First-principles data

transition state for gas-phase oxidative addition of N2H4 to CuI to give Cu(NH2)2I, on the singlet surface
functional: ωB97X-D3(BJ)
remark: spin-contaminated
breaking N-N bond distance: 2.05 angstrom
Mayer bond-order index for the dissociating N-N bond: 0.55
interatomic distance R(Cu-N) of the incipient bond: 1.88 angstrom
Mayer's bond order for the nascent copper-nitrogen bond: 0.67